MgLiCsS2 (C2/m, #12) / GW (G₀W₀@PBEsol) / calculated band gap: 4.79 eV
AlW (Pmma, #51) / HSE06 hybrid DFT / calculated band gap: 0.00 eV
CuAs (P-3m1, #164) / DFT-LDA / calculated band gap: 0.00 eV
AlSc2N3 (P-3m1, #164), -1% equibiaxial strain in (0001) / HSE06 hybrid DFT / calculated band gap: 1.41 eV
NbHfC2 (R-3m, #166) / HSE06 hybrid DFT / calculated band gap: 0.00 eV
Zn2Mg3S3Se2 (R3m, #160), at a pressure of 1 GPa / CAM-B3LYP / calculated band gap: 5.86 eV
CuCoW (Imm2, #44) / HSE06 hybrid DFT / calculated band gap: 0.00 eV
SnSc2C (R-3m, #166) / DFT (PBEsol) / calculated band gap: 0.00 eV
TaAu6Al (P4/mmm) / HSE06 hybrid DFT / calculated band gap: 0.00 eV
PtCaSe6 (P-1, #2), lattice fixed to that of BaPtSe6 / HSE06 hybrid DFT / calculated band gap: 1.14 eV
CrB-type YSi (Cmcm, #63), uniaxial strain ∥ [010]: -3% / MS2 / calculated band gap: 0.00 eV [experimental value: unstrained YSi (Cmcm): band gap 0 eV (metallic, no gap)]
Pb5Se4Te (R3m) / r2SCAN-L / calculated band gap: 1.24 eV
Zn2CdMgTe4 (R3m, #160) / DSH / calculated band gap: 2.28 eV
Li2CsSb (R-3m, #166) / PBEsol+D3(BJ) / calculated band gap: 0.65 eV
PbIn2Cl6 (R3, #146) / DSH / calculated band gap: 4.63 eV
BiSbSeTe2 (P2/m, #10), uniaxial strain ∥ [010]: +1.5% / HSE06+D3(BJ) / calculated band gap: 0.16 eV